Simulation summary

compound & case & method & remark & result \\
\hline
x = 1.75 composition of a-SiOₓ modeled by Si$_{40}$O$_{70}$ & one HF molecule, site of lowest insertion energy in one supercell, nearest atom of the unperturbed glass 2.74 Å from its center, tightest contact H–O 1.77 Å, thermal motion neglected & r²SCAN+rVV10 & the glass is a bond-switching model & harmonic wavenumber of the guest with the glass held still (highest mode) 3610 cm-1; harmonic wavenumber of the guest with the glass held still (2nd highest mode) 730 cm-1; harmonic wavenumber of the guest with the glass held still (3rd highest mode) 560 cm-1; harmonic wavenumber of the guest with the glass held still (4th highest mode) 180 cm-1; harmonic wavenumber of the guest with the glass held still (5th highest mode) 120 cm-1; harmonic wavenumber of the guest with the glass held still (6th highest mode) 70 cm-1 \\
amorphous SiOₓ with x = 1.5 (modelled as Si44O66) & one HF molecule, at one cell's bottleneck, in a ring of 7 Si and 5 O atoms, centred 2.16 Å from the nearest atom of the undisturbed glass, closest contact H to O 1.61 Å, at the transition state & r²SCAN+rVV10 & the glass is a bond-switching model & harmonic wavenumber of the guest with the glass held still (highest mode) 3380 cm-1; harmonic wavenumber of the guest with the glass held still (2nd highest mode) 820 cm-1; harmonic wavenumber of the guest with the glass held still (3rd highest mode) 730 cm-1; harmonic wavenumber of the guest with the glass held still (4th highest mode) 280 cm-1; harmonic wavenumber of the guest with the glass held still (5th highest mode) 180 cm-1 \\
amorphous CaMgSi2O6 & one N2 molecule, at one cell's lowest site, centred 2.09 Å from the nearest atom of the undisturbed glass, closest contact N to O 2.60 Å, at rest & r²SCAN+rVV10 & a learned potential made the glass; bonds of the glass change & harmonic wavenumber of the guest with the glass held still (highest mode) 2460 cm-1; harmonic wavenumber of the guest with the glass held still (2nd highest mode) 260 cm-1; harmonic wavenumber of the guest with the glass held still (3rd highest mode) 240 cm-1; harmonic wavenumber of the guest with the glass held still (4th highest mode) 200 cm-1; harmonic wavenumber of the guest with the glass held still (5th highest mode) 140 cm-1; harmonic wavenumber of the guest with the glass held still (6th highest mode) 90 cm-1 \\
vitreous TiSi$_{2}$O$_{6}$ & one He atom, at one cell's bottleneck, in a ring of 2 Ti, 4 Si and 6 O atoms, centred 2 Å from the nearest atom of the undisturbed glass, closest contact He to O 2.32 Å, at the transition state & r²SCAN+rVV10 & a learned potential made the glass & harmonic wavenumber of the guest with the glass held still (highest mode) 460 cm-1; harmonic wavenumber of the guest with the glass held still (2nd highest mode) 210 cm-1 \\
amorphous MgAl2O4 & one H2O molecule, at one cell's lowest site, centred 2.02 Å from the nearest atom of the undisturbed glass, closest contact H to O 1.50 Å, at rest & r²SCAN+rVV10 & a learned potential made the glass; bonds of the glass change; for the intact gas, which may also react with the glass & harmonic wavenumber of the guest with the glass held still (7th highest mode) 320 cm-1; harmonic wavenumber of the guest with the glass held still (8th highest mode) 290 cm-1; harmonic wavenumber of the guest with the glass held still (9th highest mode) 160 cm-1 \\
amorphous SnO2 & one H2 molecule, at one cell's lowest site, centred 2.7 Å from the nearest atom of the undisturbed glass, closest contact H to O 2.45 Å, at rest & r²SCAN+rVV10 & a learned potential made the glass; for the intact gas, which may also react with the glass & harmonic wavenumber of the guest with the glass held still (highest mode) 4290 cm-1; harmonic wavenumber of the guest with the glass held still (2nd highest mode) 440 cm-1; harmonic wavenumber of the guest with the glass held still (3rd highest mode) 410 cm-1; harmonic wavenumber of the guest with the glass held still (4th highest mode) 350 cm-1; harmonic wavenumber of the guest with the glass held still (5th highest mode) 220 cm-1; harmonic wavenumber of the guest with the glass held still (6th highest mode) 140 cm-1 \\
a-SiO$_{2}$ with OH:Si = 1:6 (Si$_{36}$O$_{75}$H$_{6}$ cell) & one NO molecule, site of lowest insertion energy in one supercell, nearest atom of the unperturbed glass 3.14 Å from its center, tightest contact N–H 2.10 Å, thermal motion neglected & r²SCAN+rVV10 & the glass is a bond-switching model; the search can miss sites where the gas takes an electron or reacts & harmonic wavenumber of the guest with the glass held still (highest mode) 2000 cm-1; harmonic wavenumber of the guest with the glass held still (2nd highest mode) 160 cm-1; harmonic wavenumber of the guest with the glass held still (3rd highest mode) 120 cm-1; harmonic wavenumber of the guest with the glass held still (4th highest mode) 70 cm-1; harmonic wavenumber of the guest with the glass held still (5th highest mode) 60 cm-1; harmonic wavenumber of the guest with the glass held still (6th highest mode) 50 cm-1 \\
low-density amorphous SiO$_{2}$ & one NO molecule, site of lowest insertion energy in one supercell, nearest atom of the unperturbed glass 3.28 Å from its center, tightest contact N–O 3.12 Å, thermal motion neglected & r²SCAN+rVV10 & the glass is a bond-switching model; the search can miss sites where the gas takes an electron or reacts & harmonic wavenumber of the guest with the glass held still (highest mode) 1990 cm-1; harmonic wavenumber of the guest with the glass held still (2nd highest mode) 90 cm-1; harmonic wavenumber of the guest with the glass held still (3rd highest mode) 80 cm-1; harmonic wavenumber of the guest with the glass held still (4th highest mode) 50 cm-1 \\